* ordered Cd₀.₅Zn₀.₅S (Pmm2): DD-r2SCANH theoretical width of the largest electronic gap close to E_F 2.856 eV, theoretical energy gap between occupied and unoccupied states 2.856 eV
* BaV₂O₆ (010) surface (P2₁/c), slab thickness = 5.3 Å: LDA+U VBM depth below vacuum 6.3 eV
* ordered Hf₀.₅Zr₀.₅NbN₂ (C2/m): DFT-LDA D(E) averaged from about 0.4 eV below to about 0.4 eV above E_F 0.281 states/eV per atom
* Hf4VS8Se2 (Cm): HISS maximum local spin moment 1.128 μ_B
* Zr₅Ge₄ (P6₃/mcm): HISS D(E) averaged from about 0.4 eV below to about 0.4 eV above E_F 0.364 states/eV per atom
* CsAcSSe (R3m), (11-20) surface, 6.7 Å film: HSE06 hybrid DFT theoretical minimum direct band gap 2.723 eV
* Ba₂SrS₃ (P-3m1): HLE17 theoretical E_g 3.2 eV
* Ta2MoSi2C5 (P3m1), Al substituting for Si (site 1 of 2), 1 in 8: DFT (PBEsol) substitution energy E_sub -0.2 eV
* Sc₃VRu₄ (P4/mmm), Ta_Sc (14-fold site), sublattice concentration 1/12: r2SCAN+SOC (remark: doubtful: it includes the strain energy of another functional's geometry) substitution energy E_sub -0.5 eV
* ScPd₁₄Au (P4/mmm), neutral V_Pd (site 2 of 5), 32 atoms/cell: r2SCAN meta-GGA mean outward relaxation of the nearest neighbours around the defect -0.033 angstrom, largest displacement of a host atom 0.050 angstrom
* EuAl2Ge2 (P-3m1), neutral Al-on-Eu antisite, 30-atom cell, from the pure elements: DFT (PBEsol) E_form 3.3 eV
* L12 ZrPt3 (Pm-3m), (111) surface, 9.2 Å film: r2SCAN meta-GGA (remark: doubtful) D(E) averaged from about 0.2 eV below to about 0.2 eV above E_F 0.475 states/eV per atom
* Ta3Mo5 (Cmmm): vdW-DF-cx D(E) averaged from about 0.4 eV below to about 0.4 eV above E_F 0.571 states/eV per atom
* Mo₃VS₅Se₃ (Pm), neutral v_Se (site 1 of 3), 24 atoms/cell: r2SCAN+D3(BJ) D(E) averaged from about 0.4 eV below to about 0.4 eV above E_F 0.345 states/eV per atom
* ZrSnS₃Se (Pmn2₁), 2D slab, 5 layers thick: rVV10 (remark: doubtful) WF 6.3 eV
* K2HgCl4 (C2/m), (001) surface, 13.8 Å film: DFT-LDA VBM depth below vacuum 5.9 eV
* Sr₂Pt₃Zn₆ (10-10) surface (P-62m), slab thickness = 20.0 Å: SG4 (remark: doubtful: it includes the strain energy of another functional's geometry) E_surf 1.0 J/m²
* KLiS (11-20) surface (P6₃/mmc), slab thickness = 4.2 Å: HSE06 hybrid DFT conduction band minimum below the vacuum level 1.3 eV
* Mg₅Zn (110) surface (P4/mmm), slab thickness = 8.9 Å: r2SCAN-L WF 3.7 eV
* ordered W₂MoZr₀.₅Ti₀.₅S₈ (Amm2): r2SCAN+rVV10 density 5.849 g cm⁻³, average nearest-neighbor distance ⟨d_NN⟩ 2.415 angstrom, lattice parameter a 12.32 angstrom, b lattice parameter 6.452 angstrom, lattice constant c 11.28 angstrom, average distance between Ti and its 6 nearest neighbours 2.434 angstrom
* YMnCrSi₂ (I-4m2), neutral Y_Cr, 25 atoms/cell: PBEsol+DMFT maximum dynamically screened moment of a d shell in the paramagnetic state 2.586 μ_B, maximum equal-time d-shell moment 3.011 μ_B
* CaY2Te3 (P-3m1), (11-20) surface, 4.4 Å film: r2SCAN meta-GGA E_surf 0.7 J/m²
* Sc₃Cu₆Ga₅ (C2/m): DFT-LDA D(E) averaged from about 0.4 eV below to about 0.4 eV above E_F 0.507 states/eV per atom
* Ca2PtAl3 (P63/mmc), neutral Al vacancy, 36-atom cell, from the pure elements: MS-PBEl (remark: doubtful: it includes the strain energy of another functional's geometry) E_form 1.7 eV
* LaInF6 (Fm-3m), neutral La-on-In antisite, 32-atom cell, from the pure elements: r2SCAN+D3(BJ) E_form -4.6 eV
* TaTiCo₆ (Pmm2): SevenNet-0 (machine-learned potential) (remark: doubtful: it relaxed to a cell whose proportions differ from the given one's by over 8%) enthalpy of formation -0.3 eV atom⁻¹
* ordered Cd₀.₈Zn₀.₂S₀.₆Se₀.₄ (Cm): vdW-DF3-opt1 (remark: doubtful: it includes the strain energy of another functional's geometry) enthalpy of formation -0.7 eV atom⁻¹
* V3Mo2Rh (P4/mmm), (110) surface, 8.6 Å film: DFT-LDA D(E) averaged from about 0.2 eV below to about 0.2 eV above E_F 1.166 states/eV per atom
* Ta₃Cu₂Al₃ (P3m1): EAM (force field) (remark: without LO-TO splitting) maximum zone-center phonon frequency (no LO-TO splitting) 258 cm⁻¹
* ZrSn4S10 (C2/m), sheet, 1 layer: r2SCAN+D3(BJ)-ATM enthalpy of formation -0.8 eV atom⁻¹
* RhPoAt (C2/m): r2SCAN+D3(BJ) lattice parameter a 14.29 angstrom, b lattice parameter 4.010 angstrom, lattice constant c 7.168 angstrom, density 9.712 g cm⁻³, average nearest-neighbor distance ⟨d_NN⟩ 2.741 angstrom, interaxial angle β in the conventional cell 119.7 °
* GdRu₂B₂ (010) surface (Fddd), slab thickness = 4.4 Å: DFT (PBEsol) WF 4.0 eV